Simulation summary

With r2SCAN + SOC, we obtain for holes in Ag2CdGeTe2Se2 in Fmm2, #42 (remark: The undoped crystal's own electrons and holes change the coefficient by 10 μV/K or more up to 10¹⁹ per cm³ at 300 K, up to 10²⁰ at 600 K and up to 10²⁰ at 900 K, and the second set's often at heavier doping and lower temperature too. Those values, of which some even have their sign reversed, hang on the gap, and on giving electrons and holes the same relaxation time. r2SCAN usually makes a gap too narrow. HSE06 gives these bands a gap of 0.41 eV) a Seebeck coefficient at 600 K and a carrier concentration of 1e+18 cm⁻³ of -24 μV K⁻¹, a Seebeck coefficient at 600 K and a carrier concentration of 1e+19 cm⁻³ of 91 μV K⁻¹, a Seebeck coefficient at 600 K and a carrier concentration of 1e+20 cm⁻³ of 227 μV K⁻¹ and a Seebeck coefficient at 600 K and a carrier concentration of 1e+21 cm⁻³ of 90 μV K⁻¹. With r2SCAN + SOC, we obtain for holes in InSiTe in R-3m, #166 (remark: The undoped crystal's own electrons and holes change the coefficient by 10 μV/K or more up to 10¹⁸ per cm³ at 600 K and up to 10¹⁹ at 900 K, and the second set's often at heavier doping and lower temperature too. Those values, of which some even have their sign reversed, hang on the gap, and on giving electrons and holes the same relaxation time. r2SCAN usually makes a gap too narrow. HSE06 gives these bands a gap of 0.78 eV) a Seebeck coefficient at 600 K and a carrier concentration of 1e+18 cm⁻³ of 421 μV K⁻¹, a Seebeck coefficient at 600 K and a carrier concentration of 1e+19 cm⁻³ of 278 μV K⁻¹ and a Seebeck coefficient at 600 K and a carrier concentration of 1e+20 cm⁻³ of 114 μV K⁻¹. Calculations on conduction electrons in CuP4N7 in Pmn21, #31 with r2SCAN + SOC yield a Seebeck coefficient at 600 K and a carrier concentration of 1e+18 cm⁻³ of -756 μV K⁻¹, a Seebeck coefficient at 600 K and a carrier concentration of 1e+19 cm⁻³ of -557 μV K⁻¹, a Seebeck coefficient at 600 K and a carrier concentration of 1e+20 cm⁻³ of -360 μV K⁻¹ and a Seebeck coefficient at 600 K and a carrier concentration of 1e+21 cm⁻³ of -166 μV K⁻¹. Calculations on holes in Ca2BN2F in Pnma, #62 with HSE06 + SOC yield a Seebeck coefficient at 600 K and a carrier concentration of 1e+18 cm⁻³ of 611 μV K⁻¹, a Seebeck coefficient at 600 K and a carrier concentration of 1e+19 cm⁻³ of 413 μV K⁻¹, a Seebeck coefficient at 600 K and a carrier concentration of 1e+20 cm⁻³ of 221 μV K⁻¹ and a Seebeck coefficient at 600 K and a carrier concentration of 1e+21 cm⁻³ of 64 μV K⁻¹. Calculations on holes in KAlMo2O8 (potassium aluminum molybdate) in P-3m1, #164 with r2SCAN + SOC yield a Seebeck coefficient at 600 K and a carrier concentration of 1e+18 cm⁻³ of 783 μV K⁻¹, a Seebeck coefficient at 600 K and a carrier concentration of 1e+19 cm⁻³ of 585 μV K⁻¹, a Seebeck coefficient at 600 K and a carrier concentration of 1e+20 cm⁻³ of 388 μV K⁻¹ and a Seebeck coefficient at 600 K and a carrier concentration of 1e+21 cm⁻³ of 203 μV K⁻¹. With HSE06 + SOC, we obtain for holes in Ca4GeP4 in P42/nmc, #137 a Seebeck coefficient at 600 K and a carrier concentration of 1e+18 cm⁻³ of 650 μV K⁻¹, a Seebeck coefficient at 600 K and a carrier concentration of 1e+19 cm⁻³ of 456 μV K⁻¹, a Seebeck coefficient at 600 K and a carrier concentration of 1e+20 cm⁻³ of 263 μV K⁻¹ and a Seebeck coefficient at 600 K and a carrier concentration of 1e+21 cm⁻³ of 105 μV K⁻¹. Calculations on holes in Sr2Al2SiO7 in P21 with r2SCAN + SOC (remark: The holes are so heavy that they may hop rather than move in bands, which the calculation assumes) yield a Seebeck coefficient at 600 K and a carrier concentration of 1e+18 cm⁻³ of 789 μV K⁻¹, a Seebeck coefficient at 600 K and a carrier concentration of 1e+19 cm⁻³ of 590 μV K⁻¹, a Seebeck coefficient at 600 K and a carrier concentration of 1e+20 cm⁻³ of 392 μV K⁻¹ and a Seebeck coefficient at 600 K and a carrier concentration of 1e+21 cm⁻³ of 192 μV K⁻¹. Calculations on holes in Mg3HgO4 in Cmmm with HSE06 + SOC yield a Seebeck coefficient at 600 K and a carrier concentration of 1e+18 cm⁻³ of 690 μV K⁻¹, a Seebeck coefficient at 600 K and a carrier concentration of 1e+19 cm⁻³ of 491 μV K⁻¹, a Seebeck coefficient at 600 K and a carrier concentration of 1e+20 cm⁻³ of 294 μV K⁻¹ and a Seebeck coefficient at 600 K and a carrier concentration of 1e+21 cm⁻³ of 113 μV K⁻¹. With r2SCAN + SOC, we obtain for holes in π-yttrium borate a Seebeck coefficient at 600 K and a carrier concentration of 1e+18 cm⁻³ of 797 μV K⁻¹, a Seebeck coefficient at 600 K and a carrier concentration of 1e+19 cm⁻³ of 598 μV K⁻¹, a Seebeck coefficient at 600 K and a carrier concentration of 1e+20 cm⁻³ of 400 μV K⁻¹ and a Seebeck coefficient at 600 K and a carrier concentration of 1e+21 cm⁻³ of 202 μV K⁻¹. With r2SCAN + SOC, we obtain for conduction electrons in Ba5In4Te4S7 in Imm2, #44 a Seebeck coefficient at 600 K and a carrier concentration of 1e+18 cm⁻³ of -434 μV K⁻¹, a Seebeck coefficient at 600 K and a carrier concentration of 1e+19 cm⁻³ of -245 μV K⁻¹ and a Seebeck coefficient at 600 K and a carrier concentration of 1e+20 cm⁻³ of -115 μV K⁻¹. Calculations on conduction electrons in LiBaAlF6 in P21/c, #14 with r2SCAN + SOC yield a Seebeck coefficient at 600 K and a carrier concentration of 1e+18 cm⁻³ of -513 μV K⁻¹, a Seebeck coefficient at 600 K and a carrier concentration of 1e+19 cm⁻³ of -317 μV K⁻¹ and a Seebeck coefficient at 600 K and a carrier concentration of 1e+20 cm⁻³ of -139 μV K⁻¹. Calculations on holes in CdS (cadmium sulphide) in R3m, #160 with HSE06 + SOC yield a Seebeck coefficient at 600 K and a carrier concentration of 1e+18 cm⁻³ of 666 μV K⁻¹, a Seebeck coefficient at 600 K and a carrier concentration of 1e+19 cm⁻³ of 469 μV K⁻¹, a Seebeck coefficient at 600 K and a carrier concentration of 1e+20 cm⁻³ of 276 μV K⁻¹ and a Seebeck coefficient at 600 K and a carrier concentration of 1e+21 cm⁻³ of 114 μV K⁻¹. Calculations on conduction electrons in ZnAlSbTe in R3m, #160 with r2SCAN + SOC yield a Seebeck coefficient at 600 K and a carrier concentration of 1e+18 cm⁻³ of -452 μV K⁻¹, a Seebeck coefficient at 600 K and a carrier concentration of 1e+19 cm⁻³ of -287 μV K⁻¹, a Seebeck coefficient at 600 K and a carrier concentration of 1e+20 cm⁻³ of -206 μV K⁻¹ and a Seebeck coefficient at 600 K and a carrier concentration of 1e+21 cm⁻³ of -107 μV K⁻¹. With r2SCAN + SOC, we obtain for holes in ZnHfF6 in Fm-3m, #225 a Seebeck coefficient at 600 K and a carrier concentration of 1e+18 cm⁻³ of 820 μV K⁻¹, a Seebeck coefficient at 600 K and a carrier concentration of 1e+19 cm⁻³ of 622 μV K⁻¹, a Seebeck coefficient at 600 K and a carrier concentration of 1e+20 cm⁻³ of 424 μV K⁻¹ and a Seebeck coefficient at 600 K and a carrier concentration of 1e+21 cm⁻³ of 226 μV K⁻¹. Calculations on conduction electrons in Zn3Al2Se6 in R3, #146 with r2SCAN + SOC yield a Seebeck coefficient at 600 K and a carrier concentration of 1e+18 cm⁻³ of -362 μV K⁻¹, a Seebeck coefficient at 600 K and a carrier concentration of 1e+19 cm⁻³ of -177 μV K⁻¹ and a Seebeck coefficient at 600 K and a carrier concentration of 1e+20 cm⁻³ of -58 μV K⁻¹. Calculations on electrons in CaAgInF6 in P42nm with HSE06 + SOC yield a Seebeck coefficient at 600 K and a carrier concentration of 1e+18 cm⁻³ of -508 μV K⁻¹, a Seebeck coefficient at 600 K and a carrier concentration of 1e+19 cm⁻³ of -312 μV K⁻¹ and a Seebeck coefficient at 600 K and a carrier concentration of 1e+20 cm⁻³ of -136 μV K⁻¹. With r2SCAN + SOC, we obtain for conduction electrons in elpasolite Cs2NaScF6 (remark: The electrons are so heavy that they may hop rather than move in bands, which the calculation assumes) a Seebeck coefficient at 600 K and a carrier concentration of 1e+18 cm⁻³ of -887 μV K⁻¹, a Seebeck coefficient at 600 K and a carrier concentration of 1e+19 cm⁻³ of -688 μV K⁻¹, a Seebeck coefficient at 600 K and a carrier concentration of 1e+20 cm⁻³ of -490 μV K⁻¹ and a Seebeck coefficient at 600 K and a carrier concentration of 1e+21 cm⁻³ of -290 μV K⁻¹. Calculations on conduction electrons in tetragonal scheelite BVO with r2SCAN + SOC yield a Seebeck coefficient at 600 K and a carrier concentration of 1e+18 cm⁻³ of -745 μV K⁻¹, a Seebeck coefficient at 600 K and a carrier concentration of 1e+19 cm⁻³ of -547 μV K⁻¹, a Seebeck coefficient at 600 K and a carrier concentration of 1e+20 cm⁻³ of -349 μV K⁻¹ and a Seebeck coefficient at 600 K and a carrier concentration of 1e+21 cm⁻³ of -154 μV K⁻¹. Calculations on electrons in Mg2ZnP2 in P3m1 with r2SCAN + SOC yield a Seebeck coefficient at 600 K and a carrier concentration of 1e+18 cm⁻³ of -590 μV K⁻¹, a Seebeck coefficient at 600 K and a carrier concentration of 1e+19 cm⁻³ of -392 μV K⁻¹, a Seebeck coefficient at 600 K and a carrier concentration of 1e+20 cm⁻³ of -206 μV K⁻¹ and a Seebeck coefficient at 600 K and a carrier concentration of 1e+21 cm⁻³ of -81 μV K⁻¹. Calculations on conduction electrons in NaCuO in I4/mmm, #139 with r2SCAN + SOC yield a Seebeck coefficient at 600 K and a carrier concentration of 1e+18 cm⁻³ of -646 μV K⁻¹, a Seebeck coefficient at 600 K and a carrier concentration of 1e+19 cm⁻³ of -448 μV K⁻¹, a Seebeck coefficient at 600 K and a carrier concentration of 1e+20 cm⁻³ of -259 μV K⁻¹ and a Seebeck coefficient at 600 K and a carrier concentration of 1e+21 cm⁻³ of -95 μV K⁻¹. Calculations on conduction electrons in In2Te3 (diindium tritelluride) in Cc, #9 with HSE06 + SOC yield a Seebeck coefficient at 600 K and a carrier concentration of 1e+18 cm⁻³ of -355 μV K⁻¹, a Seebeck coefficient at 600 K and a carrier concentration of 1e+19 cm⁻³ of -188 μV K⁻¹, a Seebeck coefficient at 600 K and a carrier concentration of 1e+20 cm⁻³ of -139 μV K⁻¹ and a Seebeck coefficient at 600 K and a carrier concentration of 1e+21 cm⁻³ of -91 μV K⁻¹. With r2SCAN + SOC, we obtain for holes in HoP5 in P21/m (remark: The undoped crystal's own electrons and holes change the coefficient by 10 μV/K or more up to 10¹⁹ per cm³ at 600 K and up to 10²⁰ at 900 K, and the second set's often at heavier doping and lower temperature too. Those values, of which some even have their sign reversed, hang on the gap, and on giving electrons and holes the same relaxation time. r2SCAN usually makes a gap too narrow. In the DFT code and without spin-orbit coupling, HSE06 gives these bands a gap of 0.67 eV) a Seebeck coefficient at 600 K and a carrier concentration of 1e+18 cm⁻³ of -33 μV K⁻¹, a Seebeck coefficient at 600 K and a carrier concentration of 1e+19 cm⁻³ of 292 μV K⁻¹, a Seebeck coefficient at 600 K and a carrier concentration of 1e+20 cm⁻³ of 198 μV K⁻¹ and a Seebeck coefficient at 600 K and a carrier concentration of 1e+21 cm⁻³ of 92 μV K⁻¹. Calculations on conduction electrons in GaAlTe2 in P-6m2, #187 with HSE06 + SOC yield a Seebeck coefficient at 600 K and a carrier concentration of 1e+18 cm⁻³ of -576 μV K⁻¹, a Seebeck coefficient at 600 K and a carrier concentration of 1e+19 cm⁻³ of -378 μV K⁻¹, a Seebeck coefficient at 600 K and a carrier concentration of 1e+20 cm⁻³ of -186 μV K⁻¹ and a Seebeck coefficient at 600 K and a carrier concentration of 1e+21 cm⁻³ of -68 μV K⁻¹. Calculations on holes in Ag2TeF6 in P42/mnm with r2SCAN + SOC yield a Seebeck coefficient at 600 K and a carrier concentration of 1e+18 cm⁻³ of 743 μV K⁻¹, a Seebeck coefficient at 600 K and a carrier concentration of 1e+19 cm⁻³ of 545 μV K⁻¹, a Seebeck coefficient at 600 K and a carrier concentration of 1e+20 cm⁻³ of 346 μV K⁻¹ and a Seebeck coefficient at 600 K and a carrier concentration of 1e+21 cm⁻³ of 146 μV K⁻¹. With r2SCAN + SOC, we obtain for conduction electrons in SrMg2P2 in P-3m1, #164 a Seebeck coefficient at 600 K and a carrier concentration of 1e+18 cm⁻³ of -621 μV K⁻¹, a Seebeck coefficient at 600 K and a carrier concentration of 1e+19 cm⁻³ of -423 μV K⁻¹, a Seebeck coefficient at 600 K and a carrier concentration of 1e+20 cm⁻³ of -230 μV K⁻¹ and a Seebeck coefficient at 600 K and a carrier concentration of 1e+21 cm⁻³ of -73 μV K⁻¹. Calculations on holes in IrS2 (iridium(IV) sulfide) in Pnma, #62 with HSE06 + SOC yield a Seebeck coefficient at 600 K and a carrier concentration of 1e+18 cm⁻³ of 710 μV K⁻¹, a Seebeck coefficient at 600 K and a carrier concentration of 1e+19 cm⁻³ of 512 μV K⁻¹, a Seebeck coefficient at 600 K and a carrier concentration of 1e+20 cm⁻³ of 314 μV K⁻¹ and a Seebeck coefficient at 600 K and a carrier concentration of 1e+21 cm⁻³ of 124 μV K⁻¹. Calculations on conduction electrons in Ba2PdHfO6 in Fm-3m, #225 with HSE06 + SOC yield a Seebeck coefficient at 600 K and a carrier concentration of 1e+18 cm⁻³ of -735 μV K⁻¹, a Seebeck coefficient at 600 K and a carrier concentration of 1e+19 cm⁻³ of -537 μV K⁻¹, a Seebeck coefficient at 600 K and a carrier concentration of 1e+20 cm⁻³ of -339 μV K⁻¹ and a Seebeck coefficient at 600 K and a carrier concentration of 1e+21 cm⁻³ of -150 μV K⁻¹. Calculations on conduction electrons in HfS3 (hafnium trisulfide) in P21/m, #11 with r2SCAN + SOC yield a Seebeck coefficient at 600 K and a carrier concentration of 1e+18 cm⁻³ of -606 μV K⁻¹, a Seebeck coefficient at 600 K and a carrier concentration of 1e+19 cm⁻³ of -408 μV K⁻¹, a Seebeck coefficient at 600 K and a carrier concentration of 1e+20 cm⁻³ of -216 μV K⁻¹ and a Seebeck coefficient at 600 K and a carrier concentration of 1e+21 cm⁻³ of -88 μV K⁻¹. Calculations on holes in Cd2GeP4 in Pnma, #62 with HSE06 + SOC yield a Seebeck coefficient at 600 K and a carrier concentration of 1e+18 cm⁻³ of 587 μV K⁻¹, a Seebeck coefficient at 600 K and a carrier concentration of 1e+19 cm⁻³ of 390 μV K⁻¹, a Seebeck coefficient at 600 K and a carrier concentration of 1e+20 cm⁻³ of 203 μV K⁻¹ and a Seebeck coefficient at 600 K and a carrier concentration of 1e+21 cm⁻³ of 72 μV K⁻¹. Calculations on holes in CsMgAsO4·6H2O in F-43m, #216 with r2SCAN + SOC (remark: The holes are so heavy that they may hop rather than move in bands, which the calculation assumes) yield a Seebeck coefficient at 600 K and a carrier concentration of 1e+18 cm⁻³ of 826 μV K⁻¹, a Seebeck coefficient at 600 K and a carrier concentration of 1e+19 cm⁻³ of 628 μV K⁻¹, a Seebeck coefficient at 600 K and a carrier concentration of 1e+20 cm⁻³ of 429 μV K⁻¹ and a Seebeck coefficient at 600 K and a carrier concentration of 1e+21 cm⁻³ of 229 μV K⁻¹. Calculations on electrons in HgZnSe2 in P-4m2 with r2SCAN + SOC (remark: The undoped crystal's own electrons and holes change the coefficient by 10 μV/K or more up to 10¹⁸ per cm³ at 600 K and up to 10¹⁸ at 900 K, and the second set's often at heavier doping and lower temperature too. Those values hang on the gap, and on giving electrons and holes the same relaxation time. r2SCAN usually makes a gap too narrow. HSE06 gives these bands a gap of 0.79 eV) yield a Seebeck coefficient at 600 K and a carrier concentration of 1e+18 cm⁻³ of -210 μV K⁻¹ and a Seebeck coefficient at 600 K and a carrier concentration of 1e+19 cm⁻³ of -89 μV K⁻¹. With HSE06 + SOC, we obtain for conduction electrons in Ag2SiS3 in Cmc21, #36 a Seebeck coefficient at 600 K and a carrier concentration of 1e+18 cm⁻³ of -410 μV K⁻¹, a Seebeck coefficient at 600 K and a carrier concentration of 1e+19 cm⁻³ of -220 μV K⁻¹ and a Seebeck coefficient at 600 K and a carrier concentration of 1e+20 cm⁻³ of -76 μV K⁻¹.